Computed values

B2 cobalt aluminide [Pm-3m, No. 221], (110) surface plane, film 12.0 angstroms in thickness / r2SCAN / workfunction 4.93 eV
MgMnO3 [R-3, No. 148], Li_i^0 center, 40-atom host supercell / r2SCAN (remark: doubtful) / M_tot per cell 0.004 Bohr magnetons / maximum local spin moment 2.851 Bohr magnetons